First-principles data

formula  symmetry  functional  g(EF) [per eV per atom]
Ca2MnPd3As4  P-4m2  r2SCAN meta-GGA  0.39
CaMg2Pd2As2  R-3m  r2SCAN meta-GGA  0.21
LaCu9Ag2  R-3m  r2SCAN meta-GGA  0.37
Sc2MgHf2  R-3m  r2SCAN meta-GGA  0.86
Ba2PtP3  P21/c  r2SCAN+rVV10  0.43
Yb7Al5Ge8  C2/m  r2SCAN meta-GGA  0.54
Fr2CrBr4  I4/mmm  r2SCAN+U+rVV10  0.10
Ni7Ir3Si4  C2/m  r2SCAN meta-GGA  0.57
VPd6Bi  P4/mmm  r2SCAN meta-GGA  0.56
Pr7Pt3  P63mc  r2SCAN meta-GGA  1.04
Ti5FeSn3  Pbcm  r2SCAN meta-GGA  0.64
FePt3  P63/mmc  r2SCAN meta-GGA  0.59